lime (CaO) by r2SCAN+rVV10 → magnetization M 0.00 μB per atom